Calculated properties

Compound & Case & Method & Remark & ¹⁷O quadrupolar coupling constant C_Q [MHz] \\
\hline
amorphous InGaZnO4 of low density (5.53 g/cm³) & O atom (bonded to 2 In, 1 Ga and 1 Zn at 1.89 to 2.23 Å), defect-free, quenched sample 2 & LAK on r2SCAN geometries & such values missed their lab check; a learned potential made the glass; the sign means little, as η is near 1 & 2.16 \\